Computed values

PBE predicts that CoBiTe [P2/m] (uniaxially strained by +1.2% along [100]) has a DOS near E<sub>F</sub> (about ±0.2 eV) of 0.566 states/eV per atom, an energy difference ΔE with respect to the unstrained lattice of 0.884 meV/atom and a longitudinal stress in uniaxial tension (+) or compression (−) of 0.987 GPa. MACE-MPA-0 (machine-learned potential) predicts that MgInAlO<sub>4</sub> [Imma] has an atomic volume of 11.5 A^3/atom. PBE predicts that RbAlSiO<sub>4</sub> [P6<sub>3</sub>] (uniaxially strained by -3% along [11-20]) has an energy difference ΔE with respect to the unstrained lattice of 4.280 meV/atom and a longitudinal stress in uniaxial tension (+) or compression (−) of -2.662 GPa. PBE+D3(BJ) gives NbWSSe3 [P3m1] (+1% biaxial strain in the (0001) plane) a strain component in the direction normal to (0001) of -0.311 %.